We ran HSE06 on a Ga atom (bonded to 4 As at 2.47 to 2.48 Å; 9.3 Å into the In0.5Ga0.5As from the interface) in a stack of Al₂O₃/In₀.₅Ga₀.₅As(001) with the substrate ending in a cation plane (remark: one small model of the interface; the alloy is an ordered stand-in) and found that its IAO partial charge on Ga in the ground state is 0.10 e.